First-principles data

With PBEsol, we obtain for fcc Cu symmetric tilt Σ5 (210)/[001] GB with V solute (solute coverage of one atom per 0.86 nm²) (remark: the same calculation in r2SCAN missed its lab check) a min E_seg vs. substitutional solute in bulk Cu (E_seg < 0: segregation favored) of -0.19 eV.
Calculations on Pt at the Cu/TiN coincidence phase boundary with (111) planes facing each other and Ti-terminated TiN (solute occupying an Cu site 1.1 Å from the interface plane, one per 0.66 nm², surface cells matched 4:3, rotated by 30°, TiN strained -2.4% and -2.4%) with r2SCAN (remark: not checked against measurements; an idealized interface, with no sites tried inside the TiN) yield an E_seg relative to a substitutional site in bulk Cu (negative if bound) of -0.40 eV.
With rev-vdW-DF2, we obtain for S at the coincidence interface of Cu(111) with two sheets of 2H-MoS2 (solute coverage 1 atom per 1.04 nm², 19:12 coincidence cell, 6.6° rotation, MoS2 strained -0.2% and -0.2%) (remark: not checked against measurements; an idealized interface, with no sites tried inside the MoS2) a min E_seg vs. substitutional solute in bulk Cu (E_seg < 0: segregation favored) of -0.88 eV.
Calculations on Y at the coincidence interface between Cu(111) and bcc Ta(110) (A = 0.78 nm² per solute, coincidence lattice of 14:10 surface meshes, azimuthal rotation 10.2°, Ta strained by 3.1% and -2.7%) with RPBE (remark: not checked against measurements; an idealized interface, with no sites tried inside the Ta) yield a min E_seg vs. substitutional solute in bulk Cu (E_seg < 0: segregation favored) of -0.64 eV.
With r2SCAN, we obtain for Hf at the coincidence-lattice interface between Cu(111) and Si-terminated 3C-SiC(111) (substitution at the most compressed Cu site, coverage one solute per 0.72 nm², 13 and 9 surface cells matched, relative rotation 13.9°, SiC strained -1.4% and -1.4%) (remark: not checked against measurements; an idealized interface, with no sites tried inside the SiC) an E_seg relative to a substitutional site in bulk Cu (negative if bound) of -0.02 eV.